Simulation summary

r2SCAN+rVV10 predicts that ScSbS3 (#11) (at 300 K) has a frequency below which heat is carried (50%) of 40 cm-1 and a frequency below which heat is carried (90%) of 128 cm-1.
r2SCAN predicts that Ho2O2(CN2) (P-3m1) (at 600 K) has a frequency below which heat is carried (50%) of 77 cm-1 and a frequency below which heat is carried (90%) of 173 cm-1.
r2SCAN+U predicts that CaCrF4 (#140) (at 600 K) has a frequency below which heat is carried (50%) of 69 cm-1 and a frequency below which heat is carried (90%) of 250 cm-1.
r2SCAN predicts that orthorhombic Sr2Ge (Pnma) (at 600 K) has a frequency below which heat is carried (50%) of 39 cm-1 and a frequency below which heat is carried (90%) of 114 cm-1.
r2SCAN+rVV10 gives ordered Rb1.5Na0.5ThS3 (#12) (at 600 K) a frequency below which heat is carried (50%) of 38 cm-1 and a frequency below which heat is carried (90%) of 86 cm-1.
r2SCAN gives olivine-type Mg2SnS4 (at 300 K) a frequency below which heat is carried (50%) of 46 cm-1 and a frequency below which heat is carried (90%) of 125 cm-1.
r2SCAN+U predicts that La4Co3MnO12 (#2) (at 300 K) has a frequency below which heat is carried (50%) of 60 cm-1 and a frequency below which heat is carried (90%) of 268 cm-1.
r2SCAN+U predicts that MgFeTi4O10 (Amm2) (at 600 K) has a frequency below which heat is carried (50%) of 73 cm-1 and a frequency below which heat is carried (90%) of 310 cm-1.
r2SCAN gives ZnSi64 (#215) (at 300 K) a frequency below which heat is carried (50%) of 65 cm-1 and a frequency below which heat is carried (90%) of 200 cm-1.
r2SCAN gives AlH3 (Fd-3m) (at 600 K) a frequency below which heat is carried (50%) of 120 cm-1 and a frequency below which heat is carried (90%) of 221 cm-1.
r2SCAN gives Ga(SO4)F (C2/c) (at 600 K) a frequency below which heat is carried (50%) of 72 cm-1 and a frequency below which heat is carried (90%) of 322 cm-1.
r2SCAN+U+rVV10 predicts that CoTeO4 (#10) (at 300 K) has a frequency below which heat is carried (50%) of 77 cm-1 and a frequency below which heat is carried (90%) of 226 cm-1.
r2SCAN predicts that Mg3Ta2O8 (#15) (at 300 K) has a frequency below which heat is carried (50%) of 47 cm-1 and a frequency below which heat is carried (90%) of 216 cm-1.
r2SCAN+rVV10 gives CdI2-type ZrSe2 (at 300 K) a frequency below which heat is carried (50%) of 47 cm-1 and a frequency below which heat is carried (90%) of 127 cm-1.
r2SCAN+U+rVV10 gives CsW3Br3Cl4 (#163) (at 300 K) a frequency below which heat is carried (50%) of 14 cm-1 and a frequency below which heat is carried (90%) of 33 cm-1.
r2SCAN gives L12 NbRh3 (at 600 K) a frequency below which heat is carried (50%) of 135 cm-1 and a frequency below which heat is carried (90%) of 180 cm-1.
r2SCAN predicts that alpha-OsP4 (at 300 K) has a frequency below which heat is carried (50%) of 70 cm-1 and a frequency below which heat is carried (90%) of 152 cm-1.
r2SCAN+U+rVV10 predicts that FeOCl (#59) (at 300 K) has a frequency below which heat is carried (50%) of 58 cm-1 and a frequency below which heat is carried (90%) of 250 cm-1.
r2SCAN+U predicts that MgNiPt2O6 (#65) (at 300 K) has a frequency below which heat is carried (50%) of 70 cm-1 and a frequency below which heat is carried (90%) of 189 cm-1.
r2SCAN+U gives FeInF6 (#163) (at 600 K) a frequency below which heat is carried (50%) of 54 cm-1 and a frequency below which heat is carried (90%) of 144 cm-1.
r2SCAN+rVV10 gives SbAs2P (#6) (at 600 K) a frequency below which heat is carried (50%) of 60 cm-1 and a frequency below which heat is carried (90%) of 95 cm-1.
r2SCAN+U gives rosiaite-type MnSb2O6 (at 600 K) a frequency below which heat is carried (50%) of 83 cm-1 and a frequency below which heat is carried (90%) of 292 cm-1.
r2SCAN gives SnTa2O6 (#15) (at 600 K) a frequency below which heat is carried (50%) of 58 cm-1 and a frequency below which heat is carried (90%) of 399 cm-1.
r2SCAN predicts that BaTiIrO6 (#149) (at 600 K) has a frequency below which heat is carried (50%) of 46 cm-1 and a frequency below which heat is carried (90%) of 143 cm-1.
r2SCAN predicts that Ce3ZnAlS7 (#173) (at 300 K) has a frequency below which heat is carried (50%) of 36 cm-1 and a frequency below which heat is carried (90%) of 95 cm-1.
r2SCAN predicts that Gd7YO12 (#24) (at 300 K) has a frequency below which heat is carried (50%) of 45 cm-1 and a frequency below which heat is carried (90%) of 92 cm-1.
r2SCAN predicts that Y3CuSiSe7 (#173) (at 300 K) has a frequency below which heat is carried (50%) of 36 cm-1 and a frequency below which heat is carried (90%) of 110 cm-1.
r2SCAN+rVV10 predicts that PtS2 (R-3m) (at 600 K) has a frequency below which heat is carried (50%) of 83 cm-1 and a frequency below which heat is carried (90%) of 136 cm-1.
r2SCAN predicts that monoclinic ZrO2 (#14) (at 300 K) has a frequency below which heat is carried (50%) of 98 cm-1 and a frequency below which heat is carried (90%) of 283 cm-1.
r2SCAN gives Ti2Ni2GeSb (#122) (at 600 K) a frequency below which heat is carried (50%) of 74 cm-1 and a frequency below which heat is carried (90%) of 161 cm-1.
r2SCAN predicts that Sr2CaRhO6 (#14) (at 300 K) has a frequency below which heat is carried (50%) of 53 cm-1 and a frequency below which heat is carried (90%) of 157 cm-1.
r2SCAN+U gives SrFe3(P2O7)2 (#14) (at 300 K) a frequency below which heat is carried (50%) of 60 cm-1 and a frequency below which heat is carried (90%) of 166 cm-1.